First-principles data

RPBE on r2SCAN geometries gives one impact of a neutral 25 eV Ar atom on H-covered Si(111) with one H adsorbed on each first-layer Si atom (incident along the normal, aimed at a point 0.1 Å from the highest Si atom, on a line that passes 0.10 Å from H 1.5 Å above the top and 0.10 Å from Si at the top, slab at 0 K) (remark: not checked against measurements; one trajectory, not a mean) a ΔE from the pre-impact slab and free projectile to the relaxed slab and everything that left it, at rest of 8.29 eV.